First-principles data

At the PBEsol level, the (001) surface of Ru2Rh (Cmcm) (4.3 Å film) shows a computed band gap of 0.00 eV.
According to PBEsol, the (0001) surface of α-quartz SiO2 (P3221) (5.5 Å film) has a surface energy of 2.37 J/m2. When SiO2 (quartz, P3121) is measured, the mean surface energy is 0.78 J/m² (powder).
According to PBE+D3, Pb substituting for Sb (3-fold site) in Sb2SSeI2 (P21/m) (1 in 8) (remark: doubtful: it includes the strain energy of another functional's geometry) has a substitutional energy of 0.11 eV.
At the MACE-MPA-0 (machine-learned potential) level, Zr3C (P6322) shows a modulus of rigidity (Hill average) of 39.29 GPa, a modulus of elasticity (Hill average) of 105.5 GPa, a second-order elastic constant C11 of 160.2 GPa, a second-order elastic constant C12 of 88.13 GPa, a second-order elastic constant C13 of 77.96 GPa and a second-order elastic constant C33 of 202.2 GPa.
At the PBE level, NiRu2Al3 (P-3m1) shows a cell volume per atom of 13.0 Å^3/atom.
According to PBE, rock-salt ScN (Fm-3m) has a modulus of rigidity (Hill average) of 154.6 GPa, a modulus of elasticity (Hill average) of 368.3 GPa, a second-order elastic constant C11 of 386.4 GPa, a second-order elastic constant C12 of 105.1 GPa, a second-order elastic constant C44 of 164.6 GPa and a νH of 0.191.
At the PBE+D3 level, a neutral nitrogen monovacancy (VN) (site 6 of 8) in ordered Ge0.5Si2.5N4 (#6) (28-site supercell) (remark: doubtful) shows a net spin magnetisation per cell of 0.500 μ_B and a maximum local spin moment of 0.176 μ_B.
At the PBE level, an As3 Ga1 In2(11-20) slab (#156) (8.4 Å slab) shows an E_vac − E_CBM of 3.94 eV.